Calculated properties

According to DFT-HSE06, LaAlGeO5 (space group C2/c, no. 15) has a calculated widest gap near the Fermi level of 5.488 eV and a calculated gap between filled and empty levels of 5.488 eV.